First-principles data

Experimentally, SrI2 (Pbca) has a refractive index of 2.05 (at 435 nm, Eu-doped scintillator, at emission maximum). r2SCAN meta-GGA predicts that strontium iodide in P-62m (with the lattice vectors of BaI2) has a lowest Γ-point phonon frequency excluding acoustic modes (imaginary reported as negative) of -35.19 1/cm, an average high-frequency dielectric constant of 3.896, a directionally averaged long-wavelength refractive index of 1.974 and a double refraction (n_e − n_o) of -0.020.
PET-OMat-S (machine-learned potential) gives Cr3N in P6_322 ((0001)-plane biaxial strain: -4.5%, cell clamped out of plane) a lowest Γ-point phonon frequency excluding acoustic modes (imaginary reported as negative) of 151.9 1/cm.